When barium titanium oxide (BaTiO2) [R3m, #160] is calculated with PBE, the density is 4.912 g/cm³, the mean distance to the nearest neighbour is 2.081 Å, the lattice constant a is 3.578 Å, the lattice constant c is 19.86 Å and the mean distance from the Ti site to its 4 nearest neighbours is 2.014 Å.